Relaxed structures from a DFT study of C on O's site next to Ti on In's site in In2O3 (Ia-3)

They can include metastable forms, forms that only their symmetry keeps from distorting, and reference structures, such as a clean host or a free molecule. Many lattices were held, and may come from another functional. Learned potentials proposed many of the starting structures, and made any amorphous part.

A supercell with the defect (1 C, 31 In, 47 O and 1 Ti atoms, charge +1), relaxed in r2SCAN:
80
Lattice="0 10.157 0 0 0 -10.157 -10.157 0 0" pbc="T T T"
In -5.1 0.012 -10.151
In -7.596 7.908 -10.104
In -0.066 10.144 -10.127
O -6.524 1.339 -9.206
O -3.634 3.755 -9.199
O -8.652 6.43 -9.075
O -1.454 8.878 -9.082
O -9.185 3.676 -8.86
O -0.984 1.471 -8.83
O -4.075 6.533 -8.842
O -6.046 8.743 -8.799
O -8.824 9.188 -8.796
O -3.75 0.986 -8.732
O -6.402 4.109 -8.739
O -1.305 6.056 -8.69
In -5.075 2.552 -7.977
In -0.004 7.616 -7.926
In -7.283 0 -7.631
In -2.216 0.04 -7.584
In -7.932 5.068 -7.603
In -2.862 5.098 -7.634
In -10.151 2.557 -7.303
In -5.066 7.614 -7.282
O -8.821 0.951 -6.508
O -1.336 4.111 -6.494
O -6.41 6.068 -6.494
O -3.742 9.185 -6.496
O -6.042 1.426 -6.439
O -4.107 3.664 -6.438
O -9.187 6.518 -6.353
O -0.956 8.724 -6.354
O -8.724 3.735 -6.065
O -1.405 1.338 -6.04
O -3.634 6.415 -6.028
O -6.53 8.835 -6.024
In -10.15 0 -5.056
In -5.062 0.01 -5.097
In -7.598 2.205 -5.115
In -2.549 2.872 -5.111
In -10.146 5.052 -5.086
In -5.091 5.076 -5.098
In -7.616 7.3 -5.053
In -2.553 7.959 -5.074
O -3.622 1.321 -4.109
O -6.521 3.751 -4.119
O -1.405 6.427 -4
O -8.755 8.794 -3.908
O -9.176 1.443 -3.761
O -0.968 3.646 -3.756
O -6.38 0.992 -3.676
O -3.755 4.094 -3.688
O -6.072 6.502 -3.728
O -4.103 8.725 -3.732
O -8.899 6.126 -3.607
O -1.272 9.087 -3.596
Ti -0.058 7.551 -3.05
In -5.065 2.547 -2.884
In -7.906 0.077 -2.589
In -2.23 5.011 -2.576
In -7.282 5.078 -2.542
In -2.882 10.127 -2.53
In -0.007 2.529 -2.202
In -5.082 7.607 -2.189
O -8.777 4.023 -1.464
O -1.349 0.969 -1.433
O -3.652 6.054 -1.448
O -6.564 9.148 -1.404
O -4.112 1.421 -1.344
O -6.024 3.66 -1.343
C -0.523 7.057 -1.231
O -9.649 8.166 -1.205
O -8.759 1.213 -0.984
O -1.41 3.806 -0.999
O -6.474 6.404 -0.965
O -3.732 8.827 -0.96
In -10.084 5.181 -0.055
In -2.544 2.224 -0.01
In -7.616 2.871 -0.01
In -5.041 5.085 -0.002
In -2.458 7.335 -0.033

A supercell with the defect (1 C, 31 In, 47 O and 1 Ti atoms, charge +1), relaxed in HSE06:
80
Lattice="0 10.157 0 0 0 -10.157 -10.157 0 0" pbc="T T T"
In -5.102 0.014 -10.147
In -7.59 7.904 -10.099
In -0.068 10.152 -10.12
O -6.528 1.339 -9.201
O -3.63 3.757 -9.194
O -8.648 6.429 -9.075
O -1.455 8.885 -9.083
O -9.176 3.68 -8.862
O -0.991 1.476 -8.83
O -4.07 6.534 -8.842
O -6.05 8.746 -8.794
O -8.826 9.182 -8.803
O -3.753 0.993 -8.731
O -6.397 4.103 -8.74
O -1.302 6.065 -8.688
In -5.074 2.553 -7.973
In -0.004 7.615 -7.926
In -7.287 0.001 -7.629
In -2.221 0.037 -7.586
In -7.926 5.07 -7.606
In -2.856 5.101 -7.634
In -10.15 2.56 -7.308
In -5.064 7.613 -7.283
O -8.823 0.958 -6.51
O -1.332 4.104 -6.493
O -6.405 6.071 -6.493
O -3.744 9.18 -6.493
O -6.048 1.426 -6.438
O -4.099 3.666 -6.439
O -9.179 6.52 -6.352
O -0.96 8.722 -6.354
O -8.722 3.739 -6.074
O -1.406 1.334 -6.049
O -3.631 6.414 -6.031
O -6.533 8.835 -6.025
In -10.152 0.001 -5.058
In -5.062 0.009 -5.096
In -7.599 2.209 -5.117
In -2.548 2.866 -5.114
In -10.143 5.051 -5.088
In -5.092 5.074 -5.1
In -7.617 7.301 -5.05
In -2.553 7.957 -5.072
O -3.622 1.318 -4.104
O -6.521 3.751 -4.114
O -1.402 6.423 -3.992
O -8.76 8.797 -3.902
O -9.17 1.443 -3.766
O -0.974 3.644 -3.761
O -6.378 0.997 -3.679
O -3.759 4.084 -3.695
O -6.079 6.499 -3.728
O -4.099 8.725 -3.731
O -8.902 6.128 -3.606
O -1.274 9.082 -3.599
Ti -0.062 7.546 -3.042
In -5.065 2.546 -2.881
In -7.903 0.08 -2.595
In -2.238 5.004 -2.584
In -7.281 5.076 -2.541
In -2.882 10.127 -2.527
In -0.007 2.529 -2.207
In -5.082 7.606 -2.191
O -8.774 4.018 -1.466
O -3.649 6.057 -1.452
O -1.35 0.974 -1.431
O -6.574 9.146 -1.398
O -4.109 1.421 -1.341
O -6.026 3.661 -1.342
C -0.517 7.062 -1.226
O -9.664 8.153 -1.204
O -8.765 1.209 -0.995
O -1.41 3.806 -1.01
O -6.466 6.405 -0.97
O -3.743 8.829 -0.966
In -10.084 5.183 -0.06
In -2.545 2.228 -0.009
In -7.615 2.872 -0.01
In -5.036 5.085 -0.001
In -2.455 7.341 -0.04

A supercell with the defect (1 C, 31 In, 47 O and 1 Ti atoms, charge +1), relaxed in PBEsol:
80
Lattice="0 10.157 0 0 0 -10.157 -10.157 0 0" pbc="T T T"
In -5.1 0.014 -10.151
In -7.592 7.908 -10.101
In -0.067 10.147 -10.125
O -6.524 1.341 -9.204
O -3.634 3.755 -9.196
O -8.655 6.433 -9.075
O -1.452 8.879 -9.082
O -9.182 3.683 -8.861
O -0.987 1.472 -8.829
O -4.072 6.535 -8.845
O -6.047 8.748 -8.797
O -8.824 9.185 -8.803
O -3.748 0.99 -8.735
O -6.401 4.109 -8.744
O -1.306 6.058 -8.687
In -5.074 2.554 -7.979
In -0.005 7.615 -7.927
In -7.283 0.001 -7.63
In -2.213 0.042 -7.584
In -7.931 5.069 -7.605
In -2.862 5.099 -7.633
In -10.149 2.559 -7.303
In -5.066 7.614 -7.282
O -8.821 0.952 -6.505
O -1.335 4.106 -6.493
O -6.411 6.071 -6.491
O -3.741 9.183 -6.496
O -6.042 1.425 -6.441
O -4.103 3.668 -6.439
O -9.182 6.518 -6.354
O -0.957 8.727 -6.354
O -8.723 3.736 -6.069
O -1.399 1.338 -6.04
O -3.638 6.416 -6.032
O -6.53 8.835 -6.024
In -5.059 0.011 -5.098
In -7.595 2.205 -5.117
In -2.547 2.874 -5.11
In -10.145 5.052 -5.088
In -5.091 5.076 -5.098
In -7.618 7.301 -5.05
In -2.554 7.959 -5.076
In -10.149 10.156 -5.053
O -3.62 1.321 -4.106
O -6.518 3.751 -4.116
O -1.404 6.427 -4.006
O -8.763 8.79 -3.89
O -9.171 1.442 -3.762
O -0.967 3.65 -3.756
O -6.376 0.998 -3.682
O -3.751 4.094 -3.693
O -6.079 6.5 -3.728
O -4.101 8.726 -3.734
O -8.907 6.131 -3.602
O -1.27 9.078 -3.594
Ti -0.061 7.547 -3.054
In -5.06 2.551 -2.885
In -7.9 0.083 -2.59
In -2.224 5.018 -2.575
In -7.283 5.077 -2.543
In -2.883 10.124 -2.529
In -0.008 2.528 -2.203
In -5.083 7.607 -2.19
O -8.777 4.023 -1.465
O -3.656 6.054 -1.452
O -1.349 0.966 -1.433
O -6.565 9.148 -1.4
O -4.11 1.417 -1.346
O -6.025 3.664 -1.345
C -0.532 7.049 -1.226
O -9.675 8.134 -1.207
O -8.762 1.215 -0.987
O -1.409 3.799 -1.002
O -6.472 6.406 -0.97
O -3.735 8.825 -0.963
In -10.089 5.183 -0.06
In -2.546 2.223 -0.012
In -7.615 2.875 -0.011
In -5.038 5.086 -0.004
In -2.454 7.33 -0.039

A supercell with the defect (1 C, 31 In, 47 O and 1 Ti atoms, charge +1), relaxed in RPBE:
80
Lattice="0 10.157 0 0 0 -10.157 -10.157 0 0" pbc="T T T"
In -5.1 0.012 -10.151
In -7.6 7.914 -10.108
In -0.07 10.139 -10.13
O -6.534 1.335 -9.207
O -3.626 3.761 -9.201
O -8.645 6.427 -9.079
O -1.469 8.878 -9.085
O -9.19 3.672 -8.866
O -4.072 6.547 -8.852
O -0.982 1.477 -8.834
O -6.045 8.736 -8.804
O -8.831 9.189 -8.789
O -3.754 0.984 -8.725
O -6.398 4.114 -8.734
O -1.297 6.047 -8.687
In -5.076 2.554 -7.981
In -0.006 7.615 -7.929
In -7.283 0 -7.63
In -2.213 0.045 -7.581
In -7.935 5.065 -7.602
In -2.862 5.099 -7.636
In -10.148 2.557 -7.302
In -5.065 7.613 -7.283
O -8.827 0.947 -6.514
O -1.33 4.112 -6.502
O -6.406 6.069 -6.503
O -3.746 9.186 -6.506
O -6.037 1.435 -6.435
O -4.109 3.657 -6.434
O -9.189 6.528 -6.348
O -0.952 8.717 -6.349
O -8.714 3.739 -6.061
O -1.407 1.335 -6.031
O -3.625 6.409 -6.029
O -6.542 8.843 -6.02
In -5.059 0.011 -5.097
In -7.595 2.201 -5.114
In -2.548 2.878 -5.108
In -10.144 5.052 -5.085
In -5.09 5.077 -5.098
In -7.618 7.301 -5.052
In -2.553 7.96 -5.075
In -10.147 10.153 -5.051
O -3.61 1.317 -4.109
O -6.528 3.756 -4.121
O -1.412 6.426 -4.01
O -8.754 8.789 -3.899
O -9.175 1.45 -3.763
O -0.963 3.64 -3.757
O -6.372 0.989 -3.666
O -3.754 4.104 -3.679
O -6.071 6.511 -3.734
O -4.107 8.716 -3.739
O -8.907 6.122 -3.59
O -1.266 9.087 -3.58
Ti -0.061 7.548 -3.052
In -5.06 2.552 -2.885
In -7.908 0.078 -2.584
In -2.217 5.022 -2.57
In -7.282 5.078 -2.545
In -2.885 10.124 -2.53
In -0.01 2.526 -2.199
In -5.084 7.608 -2.188
O -8.783 4.026 -1.475
O -3.662 6.054 -1.46
O -1.344 0.964 -1.444
O -6.555 9.149 -1.41
O -4.114 1.427 -1.34
O -6.023 3.653 -1.338
C -0.531 7.049 -1.232
O -9.658 8.155 -1.203
O -8.752 1.209 -0.974
O -1.416 3.808 -0.989
O -6.487 6.401 -0.968
O -3.721 8.828 -0.958
In -10.083 5.187 -0.066
In -2.545 2.222 -0.011
In -7.619 2.873 -0.011
In -5.041 5.088 -0.004
In -2.451 7.323 -0.043
